First-principles data

Crystal	Symmetry	Method	Result
tetragonal Ag₂CuSbS₄	#121	GGA-PBEsol	DOS near EF (about ±0.2 eV) 0.167 states/eV per atom; polycrystalline shear modulus in the Voigt-Reuss-Hill approximation 18.34 GPa; polycrystalline Young's modulus (Hill) 50.51 GPa; C11 79.35 GPa; C12 58.40 GPa; C13 62.94 GPa
monoclinic ordered ScBr₂I₀.₅Cl₀.₅	#8	DFT-LDA	ΔHf -2.06 eV/atom